## cubic Au3Y3Sb4 in I-43d, C-for-Sb substitution (C_Sb)
hybrid DFT (HSE06) results
remark: further charges may be stable
transition level above valence band (+1/-1): 0.76 eV
transition level below conduction band (+1/-1): 0.21 eV

## amorphous TeO2, interstitial C, mean over sites
hybrid DFT (HSE06) results
remark: this method failed its lab check; a learned potential made the glass; the carrier often lies away from the defect
transition level above valence band (+4/+3): 2.32 eV
transition level below conduction band (+4/+3): 1.61 eV
transition level above valence band (+2/+1): 2.67 eV
transition level below conduction band (+2/+1): 1.26 eV

## orthorhombic SnSr2 in Pnma, N-for-Sn substitution (N_Sn)
hybrid DFT (HSE06) results
transition level above valence band (+1/0): 0.34 eV
transition level below conduction band (+1/0): 0.25 eV

## cubic Sn4Zn3BaO12 in Im-3, missing Sn atom (V_Sn)
r²SCAN with HSE06 band edges results
transition level above valence band (0/-4): 1.79 eV
transition level below conduction band (0/-4): 1.16 eV

## monoclinic Ti2PbO6 in C2/m, native O interstitial (O_i)
r²SCAN with HSE06 band edges results
transition level above valence band (+4/+3): 0.48 eV

## melt-quenched amorphous SiN1.333, Os-for-Si substitution (Os_Si), site average
DFT (r2SCAN) results
remark: the same calculation in HSE06 failed its lab check in oxides; a learned potential made the glass
transition level above valence band (+2/+1): -0.54 eV
transition level above valence band (+1/0): 0.55 eV
transition level above valence band (0/-1): 1.63 eV
transition level above valence band (-1/-2): 2.29 eV
transition level above valence band (0/-2): 1.96 eV

## h-BN in P63/mmc, C on N's site next to a vacancy of N
hybrid DFT (HSE06) results
remark: C_N–v_N(0) is lower with its parts further apart
transition level above valence band (+1/0): 1.15 eV
transition level below conduction band (+1/0): 4.40 eV

## rhombohedral Nb7TaLi8O24 in R3, Ti-for-Nb substitution (Ti_Nb), 9b (0.17, 0.83, 0.11)
r²SCAN with HSE06 band edges results
remark: further charges may be stable
transition level above valence band (+2/-1): 1.31 eV
transition level below conduction band (+2/-1): 3.73 eV

## marcasite FeS2 in Pnnm, S vacancy
hybrid DFT (HSE06) results
transition level above valence band (-1/-2): 1.81 eV
transition level below conduction band (-1/-2): 0.43 eV

## hexagonal BaLiAs in P-6m2, native Li interstitial (Li_i)
DD-RSH-CAM results
remark: further charges may be stable
transition level above valence band (+1/0): 1.00 eV
transition level below conduction band (+1/0): 0.34 eV

## Ba2HfTiO6 in P4mm, Ti on Hf's site
r²SCAN with HSE06 band edges results
transition level above valence band (0/-1): 3.65 eV
transition level below conduction band (0/-1): 0.41 eV

## wurtzite aluminum antimonide in P6_3mc, O-for-Sb substitution (O_Sb)
DD-RSH-CAM results
remark: further charges may be stable
transition level above valence band (+1/-1): 0.65 eV
transition level below conduction band (+1/-1): 1.05 eV

## GaVO4 in C2/m, V on Ga's site
DD-RSH-CAM results
remark: further charges may be stable
transition level above valence band (+2/0): 2.25 eV
transition level below conduction band (+2/0): 2.58 eV
transition level above valence band (0/-1): 3.01 eV
transition level below conduction band (0/-1): 1.81 eV

## CdO in Fm-3m, Ni on Cd's site
hybrid DFT (HSE06) results
remark: further charges may be stable
transition level above valence band (+2/+1): 0.41 eV
transition level below conduction band (+2/+1): 0.49 eV

## rhombohedral WLa6O12 in R-3, W antisite on the La site (W_La)
r²SCAN with HSE06 band edges results
transition level above valence band (+2/+1): 3.61 eV
transition level below conduction band (+2/+1): 0.96 eV
transition level above valence band (+1/0): 3.81 eV
transition level below conduction band (+1/0): 0.76 eV

## bulk Janus 3R-molybdenum sulfide selenide, F-for-S substitution (F_S)
hybrid DFT (HSE06) results
transition level above valence band (+1/0): 0.66 eV
transition level below conduction band (+1/0): 0.70 eV
transition level above valence band (0/-1): 1.35 eV
transition level below conduction band (0/-1): 0.02 eV

## melt-quenched amorphous LaAlO3, Au interstitial (Au_i), site average
DFT (r2SCAN) results
remark: the same calculation in HSE06 failed its lab check; a learned potential made the glass
transition level above valence band (+3/+2): 0.31 eV
transition level above valence band (+2/+1): 0.17 eV
transition level above valence band (+1/0): 2.59 eV
transition level above valence band (0/-1): 1.77 eV
transition level above valence band (+3/+1): 0.24 eV
transition level above valence band (+1/-1): 2.18 eV

## tetragonal SnCd2SiAs4 in I-4, missing As atom (V_As)
DD-RSH-CAM results
transition level above valence band (+1/0): 0.59 eV
transition level below conduction band (+1/0): 0.39 eV
transition level above valence band (0/-1): 0.70 eV
transition level below conduction band (0/-1): 0.28 eV

## TlBiTe2 in R-3m, Te vacancy
DD-RSH-CAM results
remark: further charges may be stable
transition level above valence band (+2/0): 0.39 eV
transition level below conduction band (+2/0): 0.10 eV
transition level above valence band (0/-2): 0.45 eV
transition level below conduction band (0/-2): 0.04 eV

## alpha-alumina in R-3c, Hf–Cl complex (Hf_Al–Cl_O)
DFT (r2SCAN) results
remark: the host may rearrange around Cl_O–Hf_Al(-2); the host may rearrange around Cl_O–Hf_Al(-3); some electrons of Cl_O–Hf_Al(-3) may be the host's own; a lower state of Cl_O–Hf_Al(-3) may be missing
transition level above valence band (-2/-3): 7.21 eV

## rhombohedral Bi2TeS2 in R3m, Pb-for-Bi substitution (Pb_Bi), Wyckoff position 3a (0, 0, 0.21)
hybrid DFT (HSE06) results
transition level above valence band (+3/-1): 0.24 eV
transition level below conduction band (+3/-1): 0.91 eV

## tetragonal SnBe2SiAs4 in I-4, missing Be atom (V_Be), on the 2c site with fractional coordinates (0, 0.5, 0.25)
DD-RSH-CAM results
remark: further charges may be stable
transition level above valence band (+2/0): 0.12 eV
transition level below conduction band (+2/0): 1.21 eV
transition level above valence band (0/-1): 0.30 eV
transition level below conduction band (0/-1): 1.04 eV
transition level above valence band (-1/-2): 0.52 eV
transition level below conduction band (-1/-2): 0.82 eV

## orthorhombic AlY3O6 in Cmc2_1, native Al interstitial (Al_i)
r²SCAN with HSE06 band edges results
remark: further charges may be stable
transition level above valence band (+3/+1): 4.07 eV
transition level below conduction band (+3/+1): 2.00 eV
transition level above valence band (+1/0): 5.25 eV
transition level below conduction band (+1/0): 0.83 eV
transition level above valence band (0/-1): 5.40 eV
transition level below conduction band (0/-1): 0.68 eV

## Tb2SiCl2 in P-3m1, Si on Cl's site
r²SCAN+rVV10 with HSE06 band edges results
remark: further charges may be stable; 4f levels left out
transition level above valence band (+3/+2): 0.11 eV
transition level below conduction band (+3/+2): 0.08 eV
transition level above valence band (+2/+1): 0.15 eV
transition level below conduction band (+2/+1): 0.03 eV
transition level above valence band (+1/0): 0.18 eV
transition level below conduction band (+1/0): 0.01 eV

## orthorhombic Cu8SiSe6 in Pmn2_1, missing Si atom (V_Si)
hybrid DFT (HSE06) results
remark: By its imaginary polar vibration the perfect crystal would distort at 0 K, and these numbers are for the undistorted form
transition level above valence band (-3/-4): 1.08 eV
transition level below conduction band (-3/-4): 0.21 eV

## orthorhombic MgCaBaSbP in Cmc2_1, missing Sb atom (V_Sb)
DD-RSH-CAM results
remark: further charges may be stable
transition level above valence band (+2/+1): 0.50 eV
transition level below conduction band (+2/+1): 0.93 eV
transition level above valence band (+1/0): 1.40 eV
transition level below conduction band (+1/0): 0.02 eV

## cubic yttrium platinum antimonide in F-43m, H interstitial (H_i)
hybrid DFT (HSE06) results
transition level above valence band (+1/-1): 0.13 eV
transition level below conduction band (+1/-1): 0.66 eV

## melt-quenched amorphous La2O3, C-for-La substitution (C_La), site average
hybrid DFT (HSE06) results
remark: this method failed its lab check; a learned potential made the glass
transition level above valence band (+1/0): 4.12 eV
transition level below conduction band (+1/0): 0.63 eV
transition level above valence band (0/-1): 2.71 eV
transition level below conduction band (0/-1): 2.04 eV
transition level above valence band (+1/-1): 3.42 eV
transition level below conduction band (+1/-1): 1.34 eV

## RuAsTe in P21/c, As vacancy
DD-RSH-CAM results
transition level above valence band (+1/0): 0.12 eV
transition level below conduction band (+1/0): 1.44 eV
transition level above valence band (0/-1): 0.60 eV
transition level below conduction band (0/-1): 0.96 eV

## monoclinic As2TeSe2 in C2/m, Ge-for-As substitution (Ge_As), Wyckoff site 4i, x = 0.3, y = 0, z = 0.86
r²SCAN+rVV10 with HSE06 band edges results
transition level above valence band (+1/0): 0.30 eV
transition level below conduction band (+1/0): 0.70 eV
transition level above valence band (0/-1): 0.39 eV
transition level below conduction band (0/-1): 0.61 eV

## La2Zr2O7 in C2/m, F on O's site, site 2c at 0 0 0.5
r²SCAN with HSE06 band edges results
remark: further charges may be stable
transition level above valence band (0/-1): 5.12 eV
transition level below conduction band (0/-1): 0.52 eV

## BaGaAlTe4 in P4/nbm, Te on Al's site
hybrid DFT (HSE06) results
transition level above valence band (+1/0): 1.00 eV
transition level below conduction band (+1/0): 0.66 eV
transition level above valence band (0/-1): 1.30 eV
transition level below conduction band (0/-1): 0.37 eV